First-principles data

Q: What does rev-vdW-DF2 give for MoOCl4 on Si-terminated tetragonal MoSi2(112) at an initial Si adatom coverage of 16.9 × 10¹⁴ cm⁻² (surface cell area 1.24 nm²) (remark: the surface itself rearranges; the layer rearranges into a lower form than its reference; the layer has a lower arrangement that the search missed)?
A: The Bader net charge Q_ads is -1.57 e, the adsorbate-induced work function change is 1.00 eV and the largest harmonic frequency of the adsorbed species is 662 cm-1.

Task: estimate the rev-vdW-DF2 result for Ru(chd)(CO)3 adsorbed on Ru(0001) precovered with 5.0 O per nm² (1.59 nm² cell, chd: 1,3-cyclohexadiene).
Answer: Bader net charge Q_ads -1.14 e, adsorbate-induced work function change -0.85 eV and largest harmonic frequency of the adsorbed species 3101 cm-1

Q: What does rev-vdW-DF2 give for CH3C(CH3)CH3 adsorbed on the Hf/N-terminated HfN(100) surface (remark: the program warned about an electronic state)?
A: The Bader net charge Q_ads is -0.69 e, the adsorption-induced work function change at a coverage of one adsorbate per 1.03 nm² is 0.32 eV and the largest harmonic frequency of the adsorbed species is 2956 cm-1.

Q: What does r2SCAN+rVV10 give for hydroxylated monoclinic HfO2(-111) (2.3 terminal OH and 2.3 bridging OH per nm²) with adsorbed Br2 (molecular adsorption, coverage 0.76 nm⁻²)?
A: The sum of the net atomic Bader charges over the adsorbate is -0.13 e and the adsorption-induced change in vacuum level, ΔE_vac is 0.26 eV.

Q: What does rev-vdW-DF2 give for Ti(CH3) adsorbed on the N/Ti-terminated TiN(100) surface?
A: The Bader net charge Q_ads is 0.25 e, the adsorption-induced work function change at a coverage of one adsorbate per 1.07 nm² is -0.04 eV and the largest harmonic frequency of the adsorbed species is 3030 cm-1.

Q: What does rev-vdW-DF2 give for Mo(C2H4)Cl3 adsorbed on Mo(110)?
A: The Bader net charge Q_ads is -1.87 e, the adsorption-induced work function change at a coverage of one adsorbate per 1.12 nm² is -0.44 eV and the largest harmonic frequency of the adsorbed species is 2975 cm-1.

Q: What does rev-vdW-DF2 give for CH3CH(CH3)OH adsorbed on Rh(111) precovered with 3.0 PF3 per nm² (1.01 nm² cell)?
A: The Bader net charge Q_ads is 0.11 e, the adsorbate-induced work function change is -0.69 eV and the largest harmonic frequency of the adsorbed species is 3523 cm-1.

Task: estimate the rev-vdW-DF2 result for the CH2CH2CH2CH2CH ring adsorbed on Ir(111).
Answer: Bader net charge Q_ads -0.02 e, adsorption-induced work function change at a coverage of one adsorbate per 1.03 nm² -0.80 eV and largest harmonic frequency of the adsorbed species 2995 cm-1